Calculated properties

| compound | symmetry | theory | volume [Å³ per atom] |
|---|---|---|---|
| tetragonal RuCoIrSi6 | #107 | PBE | 14.5 |